HfSnSe3S (space group P1) by PBEsol => average volume per atom 22.2 A^3/atom